Relaxed structures from a DFT study of Zn on Si's site near the interface of amorphous SiO2 on amorphous InGaZnO4 (model 2)

They can include metastable forms and reference structures, such as a clean host or a free molecule. Learned potentials proposed many of the starting structures, and made any amorphous part.

A periodic cell (Ga20In20O150Si34Zn21), relaxed in r2SCAN:
245
Lattice="11 0 0 0 11 0 0 0 26.7144" pbc="T T T"
O 4.861 2.965 0.049
In 0.105 9.102 0.034
In 8.23 5.625 0.093
O 3.571 9.153 0.072
O 7.076 1.268 0.331
Zn 9.046 1.16 0.375
O 7.282 3.785 0.585
Zn 10.613 3.567 0.71
O 6.617 6.881 0.68
O 7.16 9.445 0.917
Ga 2.629 10.615 1.036
O 9.925 10.593 1.023
Zn 2.748 7.639 1.145
O 9.947 7.871 1.3
Zn 6.156 0.032 1.473
Zn 10.925 6.228 1.592
O 1.545 9.213 1.697
O 4.285 0.021 1.82
Zn 2.352 2.664 1.775
O 3.966 6.34 1.755
O 9.551 2.431 1.922
O 1.683 0.912 2.123
O 0.976 4.18 2.051
O 8.988 5.397 2.151
In 8.747 9.181 2.347
Zn 10.641 0.777 2.489
In 5.75 6.705 2.626
In 7.921 3.508 2.715
O 1.334 6.825 2.858
O 3.495 3.44 3.033
In 2.809 5.375 3.243
O 6.591 2.06 3.391
O 7.475 7.722 3.435
Ga 4.474 10.253 3.517
Ga 1.518 8.549 3.552
O 6.316 10.301 3.615
O 8.925 10.858 3.55
O 6.772 5.144 3.695
O 3.434 8.76 3.713
In 0.104 3.658 3.867
Ga 8.585 6.111 3.854
Zn 4.798 2.46 4.018
Zn 1.924 0.813 4.226
O 0.214 1.674 4.269
O 3.836 0.68 4.492
Ga 7.328 0.712 4.461
O 9.217 4.172 4.477
O 4.428 6.311 4.451
O 0.867 10.014 4.528
O 9.852 7.004 4.774
Zn 10.068 0.158 5.148
O 1.552 4.703 5.119
Zn 6.887 8.72 5.081
Ga 5.738 5.198 5.341
O 1.734 7.792 5.515
Ga 3.665 7.782 5.45
O 8.626 1.419 5.64
O 4.588 3.684 5.632
O 5.024 9.091 5.87
O 6.621 6.79 6.149
O 8.24 9.658 6.107
O 6.163 1.001 6.21
Ga 2.78 3.669 6.15
In 0.187 6.383 6.192
O 2.41 1.845 6.336
O 7.048 4.277 6.415
Ga 1.071 9.486 6.399
In 4.266 0.151 6.513
In 9.034 3.302 6.46
O 0.007 0.001 6.878
O 3.926 6.791 7.046
Zn 6.124 2.747 7.242
O 2.68 9.891 7.212
Zn 7.84 0.438 7.291
O 9.53 5.315 7.27
Ga 7.718 5.849 7.333
Ga 0.901 1.506 7.406
O 10.902 3.043 7.428
Zn 5.549 7.835 7.453
O 10.85 8.379 7.461
Ga 9.024 8.879 7.547
O 2.804 4.174 7.908
O 8.016 2.302 8.138
O 1.047 6.138 8.21
Ga 2.95 6.014 8.363
O 8.177 7.463 8.367
O 4.393 0.648 8.579
Zn 0.002 4.522 8.709
O 8.364 10.167 8.774
Zn 3.314 2.54 8.854
O 5.382 3.091 8.991
O 5.398 8.802 9.026
O 1.653 1.438 9.091
O 7.156 5.292 9.073
In 3.502 9.745 9.149
Ga 0.631 7.859 9.228
O 2.548 7.794 9.559
Ga 8.571 2.725 9.819
O 4.142 5.795 9.806
Ga 8.699 6.195 9.805
Ga 5.621 4.676 9.905
O 0.479 9.609 10.039
Zn 9.813 10.6 10.016
O 9.931 1.533 10.176
O 9.452 4.402 10.181
O 10.308 7.093 10.241
In 7.032 8.971 10.257
In 5.249 1.357 10.413
Ga 0.668 2.01 10.508
O 3.664 2.661 10.835
O 1.016 3.836 10.807
O 3.473 10.617 11.046
O 7.318 2.166 11.095
Ga 3.671 7.113 11.123
O 7.859 7.146 11.17
O 6.076 10.636 11.302
O 8.713 9.758 11.514
Ga 2.714 3.939 11.638
O 5.858 4.759 11.745
In 1.553 10.137 11.738
Zn 10.545 4.686 11.906
O 5.277 7.88 11.857
O 0.892 1.122 12.089
O 2.95 5.709 12.221
In 9.637 7.963 12.236
O 2.688 8.293 12.285
In 7.619 0.416 12.421
Zn 6.87 3.4 12.652
In 6.663 6.431 12.749
In 4.391 9.668 12.731
O 10.749 6.31 12.85
Zn 1.438 7.058 13.145
O 0.28 9.079 13.296
O 2.582 3.434 13.413
O 6.165 1.841 13.482
O 8.046 4.728 13.509
O 10.308 3.44 13.569
O 8.14 7.588 13.823
O 2.413 10.525 13.797
O 8.949 0.714 13.864
In 0.947 2.11 13.879
In 3.458 5.096 14.236
O 5.561 10.485 14.2
O 5.274 6.226 14.413
Si 9.146 4.078 14.534
Si 1.117 9.87 14.478
Si 5.589 1.003 14.754
O 0.148 0.081 15.007
O 2.15 6.511 15.045
O 4.142 1.576 15.234
Si 9.508 10.979 15.152
O 8.286 3.028 15.43
Si 8.149 8.106 15.352
O 8.973 9.482 15.355
O 4.007 8.251 15.591
O 1.619 2.503 15.728
O 9.846 5.01 15.681
Si 5.283 7.257 15.7
O 6.585 8.169 15.8
O 1.421 8.925 15.75
O 6.574 1.154 16.049
Si 2.504 7.767 16.02
Si 3.144 2.451 16.133
O 3.849 4.027 16.162
O 9.166 0.782 16.505
Si 7.965 1.856 16.489
O 8.83 7.209 16.495
Si 9.423 5.814 17.017
O 5.065 6.263 16.965
Si 4.654 4.773 17.421
O 2.545 7.466 17.594
O 3.152 1.995 17.672
O 5.959 3.938 17.773
O 8.322 5.045 17.926
O 7.957 2.414 18.007
O 10.66 6.145 18.01
O 0.731 0.83 18.416
Si 7.409 3.844 18.491
O 3.7 4.801 18.701
Si 2.021 1.794 18.797
Si 2.571 7.903 19.149
O 9.943 9.739 19.106
O 1.391 3.183 19.314
O 2.972 9.451 19.36
Si 10.862 0.033 19.537
Si 10.868 6.532 19.572
O 1.111 7.546 19.727
O 2.91 1.076 19.95
O 3.632 7.041 19.997
O 7.295 3.886 20.098
Si 3.784 5.452 20.192
O 9.617 7.344 20.21
O 9.831 0.982 20.391
O 0.083 5.176 20.423
Si 9.288 8.91 20.374
Si 2.585 10.583 20.466
O 0.984 10.521 20.609
Si 1.206 4.042 20.67
O 7.686 9.005 20.682
O 5.206 5.238 20.874
O 2.609 4.759 21.044
Si 6.503 4.459 21.389
O 9.87 9.727 21.694
Si 9.427 0.32 21.829
O 0.772 3.025 21.842
O 3.304 10.384 21.867
O 7.846 0.184 22.172
O 7.44 5.522 22.183
Si 7.301 9.63 22.153
O 6.051 3.283 22.388
O 5.718 9.613 22.362
O 9.31 4.089 22.935
Si 4.505 10.522 22.919
O 10.128 1.202 22.969
O 5.03 1.027 23.124
Si 0.146 2.429 23.179
O 7.989 8.798 23.367
Si 8.352 5.359 23.501
Si 5.443 2.489 23.647
O 9.428 6.625 23.732
O 10.294 3.671 23.96
O 1.595 5.811 24.052
O 1.295 1.893 24.166
O 4.089 3.168 24.268
O 3.927 9.975 24.31
Si 9.07 8.143 24.367
O 6.544 2.486 24.847
Zn 10.946 5.559 24.797
O 3.652 7.356 24.831
O 10.381 8.916 24.807
O 7.619 5.131 24.868
Si 2.474 6.322 25.278
Si 4.195 8.783 25.359
O 5.808 8.677 25.488
O 8.234 7.804 25.744
Si 1.204 1.515 25.75
Si 3.651 3.482 25.794
O 3.219 5.007 25.979
O 1.587 0.006 26.174
O 10.752 1.994 26.26
O 2.385 2.547 26.379
O 1.535 7.071 26.412
Si 6.45 2.668 26.469
O 10.274 5.24 26.532
Si 6.897 8.259 26.573

A periodic cell (Ga20In20O150Si34Zn21), relaxed in r2SCAN:
245
Lattice="11 0 0 0 11 0 0 0 26.7144" pbc="T T T"
O 4.807 2.981 0.025
In 8.228 5.564 0.014
In 0.101 9.041 0.003
O 3.603 9.139 0.1
O 6.937 1.219 0.319
Zn 8.84 1.004 0.437
O 7.246 3.744 0.557
Zn 10.541 3.591 0.715
O 6.641 6.839 0.662
O 7.189 9.412 0.889
Ga 2.616 10.59 1.035
O 9.945 10.586 0.971
Zn 2.76 7.63 1.157
O 9.953 7.864 1.325
Zn 6.075 10.912 1.424
Zn 10.948 6.224 1.551
Zn 2.335 2.661 1.711
O 3.988 6.325 1.742
O 1.527 9.201 1.691
O 9.493 2.358 1.764
O 4.247 0.007 1.853
O 0.944 4.128 2.026
O 1.668 0.912 2.072
O 8.975 5.344 2.106
Zn 10.645 0.78 2.437
In 8.754 9.159 2.357
In 5.775 6.682 2.605
In 7.918 3.48 2.678
O 1.357 6.796 2.833
O 3.472 3.413 2.999
In 2.844 5.363 3.236
O 6.592 2.061 3.401
O 7.489 7.699 3.429
Ga 1.505 8.526 3.543
Ga 4.469 10.228 3.55
O 8.923 10.867 3.511
O 6.314 10.278 3.607
O 6.783 5.125 3.685
O 3.421 8.738 3.704
Ga 8.601 6.072 3.811
In 0.154 3.677 3.9
Zn 4.785 2.448 3.992
Zn 1.916 0.802 4.184
O 0.206 1.67 4.211
O 9.225 4.121 4.433
O 4.441 6.303 4.443
O 3.821 0.671 4.493
Ga 7.318 0.697 4.451
O 0.86 10.007 4.511
O 9.891 6.952 4.711
Zn 10.074 0.158 5.118
O 1.586 4.709 5.118
Zn 6.885 8.693 5.08
Ga 5.748 5.185 5.329
Ga 3.66 7.77 5.441
O 1.725 7.788 5.502
O 8.621 1.393 5.631
O 4.589 3.677 5.605
O 5.013 9.088 5.85
O 6.616 6.779 6.149
O 8.247 9.634 6.09
O 6.158 0.988 6.209
Ga 2.798 3.666 6.161
In 0.182 6.391 6.196
O 2.412 1.846 6.335
In 9.028 3.285 6.438
O 7.05 4.264 6.409
Ga 1.069 9.487 6.389
In 4.25 0.162 6.52
O 0.01 0.006 6.855
O 3.915 6.792 7.041
Zn 6.133 2.734 7.25
O 9.526 5.304 7.235
O 2.675 9.886 7.211
Zn 7.838 0.424 7.285
Ga 7.716 5.838 7.333
Ga 0.901 1.505 7.405
O 10.906 3.046 7.394
Zn 5.54 7.83 7.447
O 10.846 8.376 7.45
Ga 9.017 8.871 7.549
O 2.819 4.179 7.913
O 8.022 2.293 8.132
O 1.037 6.128 8.206
Ga 2.946 6.021 8.371
O 8.18 7.446 8.361
O 4.386 0.645 8.585
Zn 10.98 4.516 8.691
O 8.357 10.159 8.77
Zn 3.311 2.545 8.867
O 5.385 3.085 8.994
O 5.398 8.799 9.02
O 1.647 1.449 9.09
O 7.159 5.278 9.071
Ga 0.625 7.856 9.228
In 3.498 9.736 9.151
O 2.541 7.781 9.551
Ga 8.566 2.714 9.821
O 4.153 5.8 9.807
Ga 8.692 6.189 9.813
Ga 5.623 4.67 9.913
O 0.472 9.607 10.032
Zn 9.798 10.593 10.026
O 9.933 1.527 10.166
O 9.457 4.394 10.17
O 10.299 7.094 10.238
In 7.015 8.96 10.277
In 5.246 1.354 10.42
Ga 0.666 2.006 10.518
O 3.669 2.663 10.841
O 1.02 3.827 10.824
O 3.464 10.607 11.045
O 7.317 2.158 11.104
Ga 3.676 7.101 11.136
O 7.851 7.136 11.177
O 6.063 10.631 11.31
O 8.698 9.75 11.517
Ga 2.713 3.928 11.661
O 5.875 4.752 11.749
In 1.544 10.129 11.736
Zn 10.546 4.675 11.915
O 5.279 7.879 11.868
O 0.892 1.115 12.096
O 2.963 5.697 12.237
In 9.631 7.957 12.244
O 2.682 8.282 12.275
In 7.593 0.406 12.445
Zn 6.882 3.397 12.672
In 4.373 9.663 12.746
O 10.748 6.306 12.845
In 6.663 6.421 12.769
Zn 1.438 7.048 13.153
O 0.288 9.067 13.297
O 2.591 3.42 13.431
O 6.145 1.849 13.497
O 8.062 4.723 13.524
O 10.328 3.445 13.584
O 8.142 7.575 13.831
O 2.423 10.51 13.795
O 8.955 0.688 13.857
In 0.955 2.097 13.895
O 5.533 10.501 14.208
In 3.454 5.085 14.267
O 5.279 6.206 14.438
Si 1.127 9.858 14.48
Si 9.164 4.076 14.555
Si 5.575 1.014 14.778
O 0.158 0.071 14.994
O 2.142 6.512 15.045
Si 9.518 10.956 15.147
O 4.153 1.607 15.312
O 8.308 3.002 15.421
Si 8.155 8.089 15.364
O 8.991 9.457 15.352
O 4.009 8.241 15.586
O 1.61 2.481 15.748
O 9.856 4.998 15.718
Si 5.284 7.248 15.719
O 6.588 8.161 15.804
O 1.428 8.922 15.757
O 6.599 1.124 16.043
Si 2.507 7.76 16.029
Si 3.123 2.471 16.195
O 3.783 4.067 16.217
O 9.185 0.757 16.499
Si 7.986 1.83 16.481
O 8.827 7.19 16.509
O 5.05 6.277 16.997
Si 9.434 5.808 17.057
Si 4.676 4.771 17.445
O 6.009 3.914 17.591
O 2.557 7.447 17.599
O 3.123 2.072 17.746
O 7.981 2.389 17.995
O 8.337 5.028 17.959
O 10.649 6.164 18.067
Si 7.393 3.814 18.435
O 0.732 0.905 18.469
O 3.877 4.747 18.827
Si 2.027 1.839 18.904
O 9.919 9.806 19.133
Si 2.607 7.896 19.155
O 2.987 9.451 19.354
O 1.423 3.196 19.511
Si 10.85 0.091 19.569
Si 10.891 6.565 19.627
O 1.154 7.557 19.744
O 2.939 1.053 19.993
O 7.143 3.823 20.017
O 3.688 7.045 19.989
Si 3.865 5.473 20.291
O 9.671 7.419 20.271
O 9.829 1.063 20.4
Si 9.296 8.977 20.416
O 0.115 5.232 20.501
Si 2.574 10.56 20.476
O 0.974 10.516 20.603
O 7.686 9.007 20.702
Si 1.222 4.097 20.849
O 2.658 4.821 21.131
O 5.273 5.334 21.052
Si 6.54 4.402 21.397
O 9.83 9.851 21.728
Si 9.348 0.447 21.837
O 3.262 10.304 21.886
O 7.755 0.231 22.116
O 0.746 3.181 22.067
O 7.71 5.234 22.133
Si 7.279 9.659 22.152
O 6.036 3.207 22.348
O 5.696 9.605 22.375
Si 4.464 10.489 22.924
O 9.875 1.435 22.969
O 4.933 1.011 23.14
O 9.89 4.178 23.336
Si 10.869 2.668 23.368
O 7.976 8.859 23.386
Si 8.598 5.2 23.478
Si 5.401 2.468 23.617
O 9.438 6.652 23.67
O 1.21 1.775 23.998
O 1.575 5.809 24.062
O 4.08 3.227 24.223
Si 9.063 8.13 24.325
O 3.913 9.949 24.334
Zn 10.913 5.455 24.729
O 6.488 2.448 24.832
O 7.733 5.02 24.792
O 10.359 8.92 24.797
O 3.638 7.335 24.857
O 10.325 2.937 25.07
Si 2.435 6.327 25.291
Si 4.198 8.758 25.372
Si 1.325 1.419 25.541
O 5.811 8.643 25.488
Si 3.622 3.503 25.744
O 8.241 7.75 25.713
O 3.153 5.003 26.007
O 10.781 1.901 26.078
O 1.611 10.965 26.141
O 2.371 2.512 26.261
Si 6.384 2.647 26.445
O 1.52 7.103 26.428
O 10.309 5.272 26.533
Si 6.919 8.214 26.548

A periodic cell (Ga20In20O150Si34Zn21, charge -1, net moment 1 μB), relaxed in r2SCAN:
245
Lattice="11 0 0 0 11 0 0 0 26.7144" pbc="T T T"
O 4.869 3.012 0.011
In 8.286 5.603 0.031
In 0.125 9.09 0.02
O 3.674 9.153 0.133
O 7.078 1.274 0.289
Zn 9.059 1.152 0.354
Zn 10.652 3.552 0.594
O 7.303 3.779 0.552
O 6.649 6.848 0.666
O 7.16 9.419 0.908
O 9.92 10.575 1.021
Ga 2.655 10.595 1.058
Zn 2.81 7.65 1.171
O 9.994 7.873 1.33
Zn 6.12 10.992 1.329
Zn 0.036 6.241 1.456
Zn 2.378 2.651 1.723
O 3.994 6.304 1.745
O 1.578 9.2 1.718
O 4.309 0.052 1.838
O 9.589 2.453 1.9
O 1.019 4.165 1.989
O 1.71 0.9 2.124
O 8.993 5.383 2.127
In 8.762 9.177 2.336
Zn 10.667 0.78 2.445
In 5.783 6.676 2.601
In 7.934 3.513 2.673
O 1.349 6.801 2.874
O 3.495 3.405 3.032
In 2.822 5.348 3.224
O 6.618 2.068 3.394
O 7.492 7.71 3.424
Ga 1.535 8.534 3.548
Ga 4.509 10.252 3.521
O 8.943 10.855 3.545
O 6.783 5.13 3.689
O 3.46 8.758 3.712
O 6.34 10.27 3.658
In 0.094 3.648 3.769
Ga 8.623 6.11 3.815
Zn 4.819 2.447 4.007
Zn 1.941 0.808 4.202
O 0.232 1.676 4.25
Ga 7.357 0.702 4.432
O 4.433 6.297 4.445
O 3.849 0.67 4.497
O 9.241 4.172 4.465
O 0.888 10.004 4.531
O 9.835 7.01 4.806
Zn 10.1 0.173 5.123
O 1.541 4.678 5.101
Zn 6.892 8.714 5.067
Ga 5.751 5.187 5.324
Ga 3.68 7.766 5.442
O 1.748 7.783 5.518
O 8.634 1.405 5.636
O 4.595 3.676 5.625
O 5.023 9.079 5.891
Ga 2.78 3.657 6.128
O 6.619 6.781 6.149
O 8.231 9.649 6.116
O 6.163 1 6.221
In 0.208 6.353 6.163
O 2.424 1.834 6.349
In 9.047 3.293 6.435
O 7.061 4.268 6.407
Ga 1.079 9.476 6.394
In 4.272 0.141 6.515
O 0.009 10.994 6.87
O 3.926 6.787 7.052
Zn 6.129 2.743 7.233
O 2.676 9.896 7.225
Zn 7.839 0.426 7.274
O 9.538 5.301 7.271
Ga 7.727 5.841 7.319
Ga 0.905 1.495 7.402
O 10.896 3.024 7.442
Zn 5.553 7.826 7.454
O 10.86 8.375 7.464
Ga 9.034 8.87 7.537
O 2.805 4.163 7.891
O 8.02 2.296 8.131
O 1.048 6.13 8.207
Ga 2.947 5.996 8.354
O 8.186 7.455 8.36
O 4.394 0.638 8.589
Zn 10.982 4.523 8.691
Zn 3.311 2.53 8.838
O 8.368 10.157 8.775
O 5.382 3.088 8.986
O 5.395 8.784 9.038
O 1.649 1.428 9.095
O 7.145 5.297 9.065
Ga 0.626 7.852 9.223
In 3.503 9.737 9.153
O 2.541 7.794 9.571
Ga 8.563 2.722 9.812
O 4.121 5.779 9.814
Ga 8.689 6.195 9.8
Ga 5.614 4.676 9.897
O 0.466 9.599 10.049
Zn 9.81 10.602 10.014
O 9.922 1.533 10.186
O 9.44 4.401 10.181
O 10.304 7.083 10.242
In 7.041 8.983 10.245
In 5.248 1.36 10.41
Ga 0.662 2.009 10.502
O 3.659 2.659 10.826
O 1.009 3.832 10.814
O 7.31 2.166 11.097
Ga 3.652 7.109 11.128
O 3.466 10.605 11.055
O 7.848 7.152 11.165
O 6.07 10.635 11.307
O 8.707 9.765 11.52
Ga 2.71 3.936 11.634
O 5.851 4.759 11.738
In 1.544 10.131 11.741
Zn 10.535 4.69 11.9
O 5.255 7.872 11.871
O 0.882 1.119 12.085
O 2.936 5.704 12.23
In 9.628 7.963 12.231
O 2.671 8.289 12.3
In 7.609 0.419 12.427
Zn 6.858 3.401 12.652
In 6.65 6.433 12.745
In 4.382 9.663 12.739
O 10.735 6.31 12.854
Zn 1.426 7.05 13.156
O 0.257 9.081 13.299
O 2.58 3.42 13.408
O 6.133 1.849 13.487
O 8.04 4.74 13.489
O 10.301 3.454 13.575
O 8.122 7.602 13.819
O 2.389 10.528 13.803
O 8.951 0.755 13.852
In 0.934 2.11 13.87
In 3.445 5.081 14.245
O 5.552 10.489 14.209
O 5.264 6.206 14.416
Si 9.131 4.096 14.529
Si 1.093 9.869 14.482
Si 5.567 1.009 14.764
O 0.122 0.074 15.018
O 2.137 6.499 15.055
Si 9.481 0.012 15.152
O 4.115 1.552 15.261
Si 8.132 8.125 15.347
O 8.893 9.534 15.338
O 8.25 3.052 15.411
O 3.996 8.235 15.59
O 1.593 2.493 15.721
O 9.818 5.026 15.683
Si 5.266 7.231 15.707
O 1.407 8.916 15.744
O 6.573 8.133 15.818
Si 2.49 7.761 16.026
O 6.558 1.177 16.054
Si 3.112 2.435 16.151
O 3.828 4.004 16.163
O 9.148 0.826 16.5
Si 7.942 1.896 16.493
O 8.877 7.262 16.474
Si 9.384 5.838 17.014
O 5.031 6.238 16.967
Si 4.589 4.761 17.445
O 2.524 7.474 17.6
O 3.099 1.999 17.693
O 5.875 3.929 17.866
O 8.206 5.108 17.852
O 7.935 2.476 18
O 10.597 6.107 18.047
O 0.709 0.8 18.442
Si 7.366 3.895 18.509
O 3.566 4.819 18.668
Si 1.985 1.774 18.838
O 9.915 9.728 19.135
Si 2.532 7.891 19.163
O 1.341 3.142 19.38
O 2.944 9.434 19.384
Si 10.835 0.018 19.575
Si 10.828 6.506 19.607
O 1.067 7.531 19.719
O 2.9 1.047 19.966
O 3.582 7.02 20.013
O 7.339 3.976 20.113
Si 3.709 5.424 20.18
O 9.589 7.337 20.244
O 9.814 0.981 20.412
Si 9.262 8.905 20.412
O 0.056 5.156 20.452
Si 2.561 10.562 20.498
O 0.963 10.501 20.636
Si 1.152 4.003 20.744
O 7.659 8.99 20.713
O 5.154 5.166 20.77
O 2.565 4.736 21.068
Si 6.474 4.505 21.389
O 9.839 9.739 21.719
Si 9.399 0.344 21.864
O 0.762 3.005 21.928
O 3.28 10.353 21.897
O 7.807 0.192 22.165
O 7.223 5.666 22.23
Si 7.284 9.634 22.181
O 6.023 3.281 22.34
O 5.699 9.609 22.385
O 9.121 4.148 22.672
Si 4.485 10.515 22.943
O 10.075 1.21 23.01
O 4.991 1.03 23.124
Si 0.111 2.433 23.293
Si 8.311 5.345 23.417
O 7.979 8.838 23.41
Si 5.428 2.501 23.609
O 9.391 6.633 23.673
O 1.542 5.986 24.039
O 1.31 1.673 24.13
O 4.084 3.202 24.232
O 10.474 3.552 24.243
Si 9.086 8.124 24.349
O 3.936 9.961 24.347
Zn 10.898 5.379 24.609
O 6.529 2.483 24.808
O 7.637 5.124 24.835
O 10.391 8.908 24.798
O 3.652 7.34 24.915
Si 2.412 6.351 25.304
Si 4.227 8.767 25.389
O 5.842 8.648 25.468
Si 1.244 1.406 25.719
Si 3.629 3.475 25.758
O 8.275 7.787 25.752
O 3.091 4.967 25.959
O 1.628 10.903 26.192
O 10.833 1.872 26.342
O 2.43 2.456 26.339
Si 6.454 2.685 26.424
O 10.34 5.261 26.504
O 1.537 7.101 26.492
Si 6.926 8.223 26.558

A periodic cell (Ga20In20O150Si34Zn21, charge -1, net moment 1 μB), relaxed in r2SCAN:
245
Lattice="11 0 0 0 11 0 0 0 26.7144" pbc="T T T"
O 4.857 2.697 0.013
In 8.183 5.565 0.056
O 7.139 1.125 0.226
In 0.104 9.091 0.152
Zn 10.475 3.559 0.636
O 7.233 3.685 0.575
O 6.57 6.829 0.686
Ga 2.585 10.678 0.943
O 7.147 9.389 0.972
O 9.868 10.55 1.032
Zn 2.779 7.696 1.188
O 9.982 7.853 1.417
Zn 6.159 0.019 1.467
Zn 10.984 6.18 1.528
Zn 2.273 2.721 1.733
O 1.565 9.254 1.706
O 3.948 6.361 1.786
O 4.26 10.989 1.767
O 1.609 0.946 2.03
O 0.973 4.26 1.999
O 8.874 5.406 2.149
O 9.681 2.653 2.172
Zn 10.47 0.874 2.341
In 8.727 9.147 2.413
In 5.737 6.679 2.645
In 7.857 3.526 2.705
O 1.304 6.843 2.897
O 3.472 3.448 2.977
In 2.758 5.371 3.241
O 6.545 2.047 3.354
O 7.433 7.713 3.477
Ga 4.427 10.266 3.483
O 8.885 10.88 3.546
Ga 1.485 8.548 3.569
O 6.267 10.306 3.617
In 10.989 3.631 3.743
O 6.713 5.123 3.727
O 3.4 8.773 3.727
Ga 8.575 6.108 3.872
Zn 4.75 2.475 3.988
Zn 1.87 0.761 4.058
O 0.244 1.692 4.304
O 3.76 0.692 4.449
Ga 7.29 0.72 4.449
O 9.191 4.261 4.539
O 4.381 6.313 4.474
O 0.827 10.009 4.523
O 9.79 7.06 4.823
Zn 10.081 0.242 5.1
O 1.492 4.68 5.108
Zn 6.819 8.728 5.094
Ga 5.691 5.198 5.361
O 1.705 7.802 5.541
Ga 3.633 7.789 5.46
O 8.589 1.446 5.622
O 4.539 3.683 5.616
O 4.974 9.107 5.898
O 8.162 9.668 6.127
O 6.114 1.013 6.192
Ga 2.732 3.68 6.15
In 0.17 6.356 6.158
O 6.581 6.793 6.175
O 7.007 4.281 6.442
Ga 1.028 9.496 6.398
In 4.186 0.203 6.492
O 2.466 1.854 6.46
In 9.019 3.319 6.464
O 10.969 0.019 6.867
O 3.897 6.808 7.066
Zn 6.101 2.737 7.242
O 2.63 9.917 7.224
Zn 7.812 0.437 7.264
O 9.501 5.324 7.311
Ga 7.684 5.853 7.348
Ga 0.888 1.5 7.417
O 10.88 3.035 7.456
Zn 5.516 7.852 7.464
O 10.816 8.395 7.472
Ga 8.992 8.88 7.534
O 2.781 4.192 7.915
O 8.006 2.293 8.137
O 1.022 6.15 8.203
Ga 2.927 6.021 8.375
O 8.146 7.476 8.389
O 4.391 0.636 8.58
Zn 10.982 4.535 8.701
Zn 3.287 2.531 8.83
O 8.35 10.176 8.774
O 5.369 3.087 8.996
O 1.623 1.426 9.118
O 7.142 5.291 9.096
O 5.37 8.774 9.068
In 3.487 9.745 9.139
Ga 0.61 7.862 9.216
O 2.531 7.792 9.568
Ga 8.563 2.725 9.814
O 4.125 5.787 9.824
Ga 8.691 6.192 9.807
Ga 5.606 4.669 9.918
O 0.469 9.606 10.05
Zn 9.812 10.603 9.993
O 9.912 1.533 10.218
O 9.443 4.399 10.197
O 10.301 7.09 10.247
In 7.042 8.972 10.24
In 5.229 1.35 10.408
Ga 0.653 2.018 10.53
O 3.65 2.663 10.828
O 1.012 3.839 10.838
O 3.468 10.618 11.045
O 7.31 2.173 11.096
Ga 3.667 7.121 11.127
O 7.857 7.146 11.182
O 6.076 10.635 11.306
O 8.717 9.757 11.505
Ga 2.719 3.947 11.645
In 1.549 10.144 11.74
O 5.861 4.757 11.763
Zn 10.539 4.684 11.922
O 5.269 7.87 11.887
O 0.888 1.125 12.111
O 2.949 5.717 12.238
In 9.641 7.966 12.233
O 2.682 8.303 12.289
In 7.636 0.425 12.398
Zn 6.89 3.404 12.661
In 4.394 9.673 12.725
In 6.667 6.432 12.759
O 10.747 6.312 12.861
Zn 1.441 7.055 13.143
O 0.284 9.085 13.306
O 2.618 3.436 13.423
O 6.197 1.839 13.489
O 10.336 3.425 13.589
O 8.066 4.706 13.555
O 8.153 7.577 13.832
O 2.412 10.543 13.807
O 8.908 0.61 13.907
In 0.992 2.105 13.902
In 3.477 5.106 14.249
O 5.511 10.503 14.218
O 5.298 6.224 14.441
Si 1.124 9.872 14.487
Si 9.18 4.056 14.567
Si 5.595 1.018 14.758
O 0.155 0.079 15.026
O 2.153 6.513 15.046
O 4.176 1.656 15.247
Si 9.519 10.91 15.186
Si 8.156 8.067 15.371
O 9.074 9.384 15.424
O 8.358 2.979 15.464
O 4.01 8.262 15.565
O 1.649 2.544 15.749
O 9.893 4.988 15.713
Si 5.297 7.288 15.702
O 6.584 8.227 15.771
O 1.433 8.925 15.759
Si 2.518 7.767 16.016
O 6.586 1.135 16.051
Si 3.174 2.508 16.163
O 3.848 4.096 16.226
O 9.159 0.703 16.538
Si 7.985 1.804 16.503
O 8.703 7.092 16.523
O 5.088 6.331 16.997
Si 9.47 5.787 17.056
Si 4.764 4.811 17.433
O 6.129 4.001 17.548
O 2.599 7.452 17.588
O 3.194 2.033 17.693
O 7.964 2.343 18.028
O 10.71 6.268 17.987
O 8.511 4.943 18.053
O 0.744 0.958 18.447
Si 7.455 3.799 18.469
Si 2.071 1.866 18.834
O 4.014 4.76 18.842
Si 2.669 7.921 19.134
O 9.979 9.819 19.096
O 3.034 9.485 19.307
O 1.52 3.279 19.362
Si 10.874 0.121 19.543
Si 10.946 6.624 19.558
O 1.212 7.603 19.73
O 2.953 1.1 19.958
O 7.14 3.815 20.038
O 3.753 7.072 19.972
O 9.717 7.438 20.224
Si 3.964 5.505 20.296
O 9.825 1.048 20.39
O 0.175 5.269 20.395
Si 9.345 8.995 20.376
Si 2.608 10.596 20.424
O 7.735 9.051 20.605
O 1.01 10.551 20.565
Si 1.294 4.148 20.711
O 2.715 4.848 21.082
O 5.349 5.374 21.104
Si 6.584 4.377 21.455
O 9.882 9.838 21.71
Si 9.371 0.424 21.841
O 3.298 10.345 21.824
O 0.741 3.181 21.862
Si 7.302 9.592 22.097
O 7.795 0.168 22.16
O 7.812 5.094 22.209
O 5.976 3.178 22.343
O 5.71 9.534 22.254
O 9.925 1.472 22.918
Si 4.508 10.415 22.867
O 5.05 0.898 23.147
Si 10.864 2.789 23.16
O 7.952 8.653 23.241
Si 5.431 2.382 23.627
O 9.903 4.048 23.555
Si 8.664 5.176 23.603
O 9.403 6.661 23.754
O 0.967 2.2 24.207
O 1.61 5.638 24.236
O 3.893 9.798 24.206
O 4.06 3.016 24.257
Si 9.023 8.321 24.445
O 6.559 2.416 24.8
O 7.714 4.972 24.85
Zn 10.98 6.24 24.942
O 3.692 7.225 24.942
O 9.053 10.057 24.901
O 10.618 8.36 24.97
Si 2.564 6.135 25.407
Si 4.164 8.71 25.352
O 5.771 8.703 25.559
Si 1.032 1.579 25.707
Si 3.661 3.317 25.795
O 8.18 7.749 25.761
O 3.408 4.87 26.049
O 1.488 0.058 26.07
Zn 8.941 0.475 26.343
O 10.566 1.895 26.328
O 2.297 2.523 26.351
Si 6.476 2.534 26.431
O 10.254 5.277 26.521
O 1.613 6.861 26.555
Si 6.871 8.218 26.61
O 3.446 9.179 26.704
